Within MACE-MPA-0 (machine-learned potential), W3VS7Se (space group P3m1) (remark: doubtful: it includes the strain energy of another functional's geometry) is found to have an enthalpy of formation of -0.78 eV atom⁻¹.
Within PET-MAD-S 1.6 (machine-learned potential), ScCd3Ag4 (space group Im-3m) is found to have an enthalpy of formation of -0.09 eV atom⁻¹.
CsAgP2S6 (space group Imm2) was studied in PBE (remark: doubtful: it includes the strain energy of another functional's geometry), where its enthalpy of formation equals -0.40 eV atom⁻¹.
PbCaH4 (space group Pmn2_1) was studied in SevenNet-l3i5 (machine-learned potential), where its enthalpy of formation equals -0.01 eV atom⁻¹.